formula; case; method; remark; result
the reaction SiCl3* → SiCl2* + Cl* on Ru(0001); -; rev-vdW-DF2; not checked against measurements; reaction energy for separately adsorbed reactants and products -0.85 eV
clean W(110) surface; "reaction [C2H5O]* + HfCl4 → Cl* + [C2H5O]HfCl3 at a full inhibitor layer of ethanol (bound by EtOH → C2H5O* + ½ H2; 6.7 per nm²), less one molecule per cell,, A = 1.48 nm² per cell"; optB88-vdW//r2SCAN+rVV10; "not checked against measurements; the reference layer relaxed to a lower form"; ΔE, separated reactants → adsorbed products -0.95 eV
surface reaction acac(ads) + O(ads) → CH3C(O)CHC(CH2)O(ads) + OH(ads) on Mo(111); acac: acetylacetonate; r2SCAN+rVV10//rev-vdW-DF2; not checked against measurements; reaction energy for separately adsorbed reactants and products 0.14 eV
reaction Ni(dmap)2* → Ni(dmap)* + dmap* on Al/Ni-terminated NiAl(110); dmap: 1-dimethylamino-2-propoxide; optB88-vdW//rev-vdW-DF2; this method puts whole depositions too far uphill; reaction energy for separately adsorbed reactants and products -1.29 eV
the reaction Al(MeCp)Cl* → Al(MeCp)* + Cl* on Al/Sc-terminated Al3Sc(111); -; rev-vdW-DF2; this method puts whole depositions too far uphill; reaction energy for separately adsorbed reactants and products -0.15 eV
otherwise hydrogen-covered silicon (110) surface; reaction F* + H* → HF(g) (recombinative desorption) at two bonded surface atoms (Si-F and Si-H), A = 1.25 nm² per surface cell; HSE06-D3(BJ)//r2SCAN+rVV10; not checked against measurements; "energy change of reaction, final state = separated products 3.08 eV; reaction energy, final state = products on the surface before desorption 2.84 eV; energy cost of desorbing the gaseous product from the surface 0.24 eV"
elementary step AlH(CH3)2Cl* → Al(CH3)2Cl* + H* at the Al/Ir-terminated (110) surface of IrAl; -; rev-vdW-DF2; "this method puts whole depositions too far uphill; a bond is so stretched that an adsorbate may be little more than its pieces"; reaction energy for separately adsorbed reactants and products -0.08 eV
Nb(110) with 0.8 Br per nm² on its terrace; etch step *Nb + *Br → NbBr(g) (the Nb is an adatom, and takes Br from the terrace), 1.23 nm² cell; RPBE//r2SCAN+rVV10; "not checked against measurements; the open-shell product is less sure"; ΔE_rxn including desorption of the products 4.92 eV
bare Cu(111); reaction SiH2(NEt2)2 → SiH(NEt2)2* + H* (SiH2(NEt2)2 = bis(diethylamino)silane), 1.48 nm² cell; RPBE//r2SCAN+rVV10; not checked against measurements; reaction energy with the products still adsorbed and the surface annealed, referenced to the separated reactants 0.59 eV
CH2CHCC* → CHCHCC* + H* step on the Si-terminated PtSi(011) slab (axes b < a < c); -; rev-vdW-DF2; "not checked against measurements; the surface itself rearranges"; reaction energy for separately adsorbed reactants and products -0.29 eV
the reaction CH3NC(CH3)NCH* → CH3NC(CH3)NC* + H* on Ir(111); -; optB88-vdW//rev-vdW-DF2; not checked against measurements; reaction energy for separately adsorbed reactants and products -0.11 eV
*TiI4 + *AlH3 → *AlH3I + *TiI3 on Al-terminated Al3Ti(110); -; rev-vdW-DF2; this method puts whole depositions too far uphill; reaction energy for separately adsorbed reactants and products -0.13 eV
silanol-terminated SiO2(101) in the α-cristobalite structure, αOH = 4.9 OH/nm² (single silanols only); "reaction O-Hf(NEtMe)3* + H → O-Hf(NEtMe)2* + HNEtMe (ligand's removal by a hydrogen atom; following O-H* + Hf(NEtMe)4 → O-Hf(NEtMe)3* + HNEtMe; the grafted Hf is bonded to one O and one OH of the surface), A = 1.63 nm² per surface cell"; ωB97M-V//r2SCAN+rVV10; not checked against measurements; reaction energy after desorption of the gaseous product, relative to the separated reactants 0.32 eV
step from cyclo[C(CHCH)CHCHCHCH]* and O* (initial state) to cyclo[C(CHCH)CCHCHCH]* and OH* (final state) on the Rh(211) facet; -; optB88-vdW//rev-vdW-DF2; not checked against measurements; reaction energy for separately adsorbed reactants and products -0.11 eV
surface reaction Co(PF2)(PF3)_ads → Co(PF3)_ads + PF2_ads at the Al/Co-terminated (110) surface of CoAl; -; rev-vdW-DF2; this method puts whole depositions too far uphill; reaction energy for separately adsorbed reactants and products -0.02 eV
amorphous HfO2 film surface with an areal OH density of 6.7/nm²; reaction O-H* + HfCl4 → O-HfCl3* + HCl, A = 1.19 nm² per cell; HSE06-D3(BJ)//r2SCAN+rVV10; "not checked against measurements; one patch of a glass that a learned potential made"; "ΔE, separated reactants → adsorbed products -1.89 eV; overall energy change of reaction from isolated reactants to isolated products -1.65 eV; reaction energy for desorption of the gaseous product 0.24 eV"